Simulation summary

gaseous FeOBr⁺ (quintet, cation of: bromooxoiron) was studied in B2GP-PLYP-D3(BJ)//ωB97X-D3(BJ) (remark: spin-contaminated), where its spin-state splitting Eel(septet) − Eel(quintet) equals 0.15 eV. gaseous CrMe⁻ (quintet, anion of: methylchromium) was studied in r2SCAN-D4//ωB97X-D3(BJ), where its spin-state splitting Eel(septet) − Eel(quintet) equals 0.11 eV.